Calculated properties

compound	space group	system	theory	remark	e²qQ/h for ¹²¹Sb [MHz]	spin density integrated over the atom's Voronoi cell [electrons]
wurtzite gallium nitride	P6₃mc	point defect Sb_N, charge +2, spin 1, about C1 symmetry, nucleus: Sb with 4 Ga at 2.44 to 2.55 Å, part of the defect and with the most spin	r2SCAN on HSE06 geometries	the ground state is unsure	670	0.774